{"compound": "Zn3La2Ge", "space_group": "Fmmm, No. 69", "method": "r2SCAN", "average volume per atom [Å^3/atom]": 23.1}